Computed values

WMoSe3Te, sheet, +1.5% uniaxial strain along a shortest lattice vector, other dimensions held by Stillinger-Weber (force field) => energy difference ΔE with respect to the unstrained lattice 2.496 meV per atom, in-plane uniaxial stress (+ tensile, − compressive) 1.617 N/m